Computed values

compound & space group & method & shear elastic modulus [GPa] & Young's modulus of elasticity [GPa] \\
\hline
orthorhombic Pd$_{2}$Si & Pnma & r2SCAN & 47 & 130 \\
cubic Al$_{4}$Ir$_{8}$HfSc$_{3}$ & Pm-3m & r2SCAN & 49 & 136 \\
rhombohedral YGdRb$_{2}$S$_{4}$ & R-3m & r2SCAN & 28 & 71 \\
orthorhombic Ga$_{2}$GeO$_{5}$ & Pnnm & r2SCAN & 63 & 163 \\
rhombohedral NiHg$_{3}$K$_{2}$O$_{6}$ & R-3 & r2SCAN+U & 19 & 51 \\
tetragonal Ti$_{8}$O$_{5}$N$_{3}$F$_{8}$ & P4/mmm & PBEsol & 117 & 296 \\
tetragonal AlTlMgGeAs$_{4}$ & I-4 & r2SCAN+rVV10 & 31 & 79 \\
rhombohedral MoCuO$_{2}$ & R-3m & r2SCAN+U & 33 & 93 \\